{"formula": "monoclinic zirconium(IV) oxide", "case": "zirconium-site barium (Ba_Zr), charge -1, spin 1/2, about C1 symmetry, nucleus: Zr with 7 O at 1.99 to 2.36 Å, 2.29 Å from the atom with the most spin", "xc": "DD-PBE0 on HSE06 geometries", "remark": "this charge is never the stable one", "C_Q(⁹¹Zr) [MHz]": -45.1, "site spin magnetisation (Voronoi-cell integration) [electrons]": -0.013}
{"formula": "V_Se near the a-Al₂O₃/1L-WSe₂ interface", "case": "1.6 Å inside the 1L-WSe₂ from interface 1, site with 3 bonds to W", "xc": "HISS", "remark": "one site in one model; shallow levels aren't counted; includes a wider rearrangement of the stack", "q_stable at E_F = E_V(monolayer WSe₂) [e]": 0.00, "stable defect charge at E_C − E_F = 0 in 1L WSe₂ [e]": -1}
{"formula": "a shorted capacitor of tetragonal (P42/nmc) ZrO2 (100) between Ru(0001) electrodes", "case": "8 cation planes thick, clamped to the polar phase's lattice, pseudocubic indices, fourfold axis in the plane along the polar phase's long axis, hcp Ru strained to fit the film, abrupt single-domain model", "xc": "TASK on r2SCAN+rVV10 geometries", "remark": "the same calculation in HSE06 missed its lab check; the electrode is strained by up to 5.5%; the film's middle turned polar", "electron barrier height averaged over both interfaces [eV]": 1.81, "p-type SBH (average of both contacts) [eV]": 3.30}
{"formula": "Hf₀.₅Zr₀.₅O₂ (polar orthorhombic Pca2₁) doped with Ba on 3.12% of the cation sublattice and charge-balanced by vacancies on 1.56% of O sites", "case": "uniform switching through the tetragonal structure, (001) film, ε_biax = -1%, one quasirandom Zr₁₆Hf₁₅BaO₆₃ cell", "xc": "r2SCAN+rVV10", "remark": "this method missed its lab check; real films switch at far lower fields", "intrinsic switching field from the maximum slope of the energy path, forward [MV/cm]": 13.2, "intrinsic coercive field from the maximum slope of the switching path, backward [MV/cm]": 4.2}